DFT results

formula & space group & method & remark & result & experimental value \\
\hline
CuV2O6 & P-1 & r2SCAN+U & without scattering by spins & lattice thermal conductivity along a at 300 K by the Boltzmann equation in r2SCAN+U 7.40 W/(m K); lattice thermal conductivity along b at 300 K by the Boltzmann equation in r2SCAN+U 4.81 W/(m K); lattice thermal conductivity along c at 300 K by the Boltzmann equation in r2SCAN+U 4.65 W/(m K); lattice thermal conductivity in its best direction at 300 K by the Boltzmann equation in r2SCAN+U 7.84 W/(m K); mean lattice thermal conductivity with one isotope of each element at 300 K by the Boltzmann equation in r2SCAN+U 5.26 W/(m K) & - \\
Al(SO$_{4}$)F & P$\bar{1}$ & r2SCAN+rVV10 & - & bulk modulus 82 GPa & - \\
orthorhombic CaNbO$_{3}$ & - & r2SCAN with the coupling to phonons & - & Sommerfeld coefficient γ in r2SCAN, with any correction for spin-orbit coupling 5.08 mJ/(mol K²) & - \\
lanthanum chromium oxide & Pnma & r²SCAN & - & largest atomic moment 2.33 μB; magnetisation 0.00 T; lead of parallel spins over the best other order -80 meV per magnetic atom & ordered moment = 2.8 μB (perovskite, for Cr) \\
CaZn$_{3}$O$_{4}$ & Cm & r²SCAN & - & net moment 0.00 μB per atom & - \\
V5Cr & Cmmm & r2SCAN+rVV10 & - & density 6.58 g/cm³; energy above competing phases 14 meV/atom; cohesive energy 4.72 eV/atom; states at Fermi level 1.26 per eV per atom & - \\
anorthite (CaAl2Si2O8) & P-1 & HSE & - & theoretical band gap 6.77 eV & - \\
chalcopyrite copper gallium telluride & - & phonons at Γ and the response to a field (r2SCAN) & - & static permittivity, as AMSET was given it 13.5; polar phonon's effective energy 25 meV & - \\
AgZnGaSe3 & Cm & r²SCAN & - & theoretical least direct gap 0.59 eV & - \\
FeB-type titanium monosilicide & Pnma & G0W0@r2SCAN & - & lifetime of electrons at 2 eV by G0W0 6.1 fs; inelastic mean free path of electrons at 2 eV by G0W0 1.11 nm; inelastic mean free path of electrons at 5 eV by G0W0 0.5 nm; lifetime of holes at 2 eV by G0W0 7.6 fs; inelastic mean free path of holes at 2 eV by G0W0 2.1 nm & - \\
MgHg$_{2}$Se$_{2}$S & Cmc2$_{1}$ & phonons at Γ and the response to a field (r2SCAN+rVV10) & - & static permittivity, as AMSET was given it 14.1; polar phonon's effective energy 19 meV & - \\
Nb$_{2}$Pd$_{3}$Se$_{8}$ & Pbam & HSE & - & theoretical band gap 1.01 eV & - \\